First-principles data

- clinopyroxene zinc metasilicate, V_O (q = 0) center, O-rich: DFT (r2SCAN) formation energy 5.21 eV
- Cu3Sc2IrO6 (C2/m): r2SCAN+U shear modulus 34 GPa, Young's modulus 96 GPa
- MgGa2N2 (P63/mmc): DFT (r2SCAN) volume 11.6 Å³ per atom
- Al3C (R-3m), (10-17) surface plane: DFT (r2SCAN) surface energy 1.35 J/m²
- Yb2Si5N8 (Cc): DFT (r2SCAN) volume 12.0 Å³ per atom
- PdHfS2 (P3m1): DFT (r2SCAN) net magnetic moment 0.00 μB per atom
- LaInS2 (P63/mmc), (0001) surface plane: r2SCAN+rVV10 ionization potential 5.15 eV
- LaRuOsSi2 (I-4m2): DFT (r2SCAN) bulk modulus 133 GPa